Compound; Space group; Case; Method; Result
epsilon-Ag₃Sn; Pmmn; (0 1 0)-oriented surface, terminated by 2 Ag over AgSn; r2SCAN; WF 4.24 eV
chalcopyrite CdGeAs₂; -; C atom occupying an As lattice site (CAs), growth conditions most conducive to defect formation; r2SCAN+rVV10 with HSE06 band edges; ΔH_f (E_F = E_VBM + E_g/2) 2.50 eV